First-principles data

Crystal; Symmetry; Functional; Remark; Result
TiNiSi4; Amm2; LAK; doubtful: it includes the strain energy of another functional's geometry; formation energy -0.03 eV/atom
ScNiAs; No. 216; HSE06; -; calculated band gap 0.72 eV